Computed values

formula  symmetry  functional  remark  highest zone-center phonon frequency [cm-1]
Cd₆Se₅Te  #157  PBEsol  without LO-TO splitting  192
BaHfAs₂  #194  PET-OMat-S (machine-learned potential)  without LO-TO splitting  190
FePd₅Cu₆  #71  PBEsol  without LO-TO splitting  251
Rb2NbO3F  I4mm  SevenNet-0 (machine-learned potential)  without LO-TO splitting  782
MgLa₂NbO₆  #148  PBEsol  without LO-TO splitting  703
HfZr2Ti2N5  Immm  PBEsol  without LO-TO splitting  604
Ta2NbCN2  P3m1  PBEsol  without LO-TO splitting  682
CaTi₂Ir₂  #139  PBEsol  without LO-TO splitting  301
ScCuSnS₃  #36  MACE-MPA-0 (machine-learned potential)  without LO-TO splitting  285
Ti₇Cr₆  #166  PBEsol  without LO-TO splitting  363
Sc₃CoZn₂  #123  SevenNet-0 (machine-learned potential)  without LO-TO splitting  207
ZrPd₆Au₂  #12  PBEsol  without LO-TO splitting  195
LaPdSi  #109  PBEsol  without LO-TO splitting  324
IrNi₄  #87  PBEsol  without LO-TO splitting  270
In2SeS  Pmn21  MACE-MPA-0+D3(BJ) (machine-learned potential)  without LO-TO splitting  282
Sr₄SnP  #123  PBEsol  without LO-TO splitting  186